Simulation summary

Task: estimate the HSE06 result for a Ge monovacancy in CdZnGe2P4 (space group I-4) (2d position, fractional coordinates 0, 0.5, 0.75) (remark: further charges may be stable).
Answer: (+2/0) thermodynamic transition level above the valence band edge 0.31 eV, (+2/0) thermodynamic transition level below the conduction band edge 1.53 eV, (0/-2) thermodynamic transition level above the valence band edge 1.69 eV and (0/-2) thermodynamic transition level below the conduction band edge 0.15 eV

Task: estimate the r2SCAN+rVV10 with HSE06 band edges result for a Se monovacancy in AsSe2 (space group C2/m) (crystallographic site 4i, (x, y, z) = (0.47, 0, 0.17)) (remark: further charges may be stable; By its imaginary polar vibration the perfect crystal would distort at 0 K, and these numbers are for the undistorted form).
Answer: (0/-2) thermodynamic transition level above the valence band edge 0.39 eV and (0/-2) thermodynamic transition level below the conduction band edge 0.72 eV

Q: What does HSE06 give for the O self-interstitial in orthorhombic Y2W3O12 (space group Pbcn)?
A: The (+2/+1) thermodynamic transition level above the valence band edge is 0.02 eV, the (+2/+1) thermodynamic transition level below the conduction band edge is 6.13 eV, the (+1/0) thermodynamic transition level above the valence band edge is 0.99 eV, the (+1/0) thermodynamic transition level below the conduction band edge is 5.16 eV, the (0/-1) thermodynamic transition level above the valence band edge is 3.64 eV and the (0/-1) thermodynamic transition level below the conduction band edge is 2.51 eV.

Q: What does PBE0 give for the complex formed by the H interstitial and Ba substituting for Hf in baddeleyite-type HfO2?
A: The (-1/-3) thermodynamic transition level above the valence band edge is 4.73 eV.

Q: What does HSE06 give for W on In's site next to a vacancy of In in bixbyite In2O3 (space group Ia-3) (remark: the host may rearrange around W_In–v_In(+3))?
A: The (+3/0) thermodynamic transition level above the valence band edge is 1.22 eV and the (+3/0) thermodynamic transition level below the conduction band edge is 1.38 eV.

Task: estimate the HSE06 result for a Zn monovacancy in MgCd2ZnSe4 (space group I-4) (remark: further charges may be stable).
Answer: (+2/0) thermodynamic transition level above the valence band edge 0.49 eV, (+2/0) thermodynamic transition level below the conduction band edge 1.74 eV, (0/-2) thermodynamic transition level above the valence band edge 1.01 eV and (0/-2) thermodynamic transition level below the conduction band edge 1.22 eV

Task: estimate the HSE06 result for F substituting for O in GeNb2O6 (space group Cc) (crystallographic site 4a located at 0.06, 0.08, 0.29) (remark: further charges may be stable).
Answer: (+1/0) thermodynamic transition level above the valence band edge 2.27 eV and (+1/0) thermodynamic transition level below the conduction band edge 0.42 eV

Task: estimate the HSE06 result for Li substituting for Mg in MgGe2O5 (space group P-1) (remark: further charges may be stable).
Answer: (0/-1) thermodynamic transition level above the valence band edge 0.94 eV and (0/-1) thermodynamic transition level below the conduction band edge 3.72 eV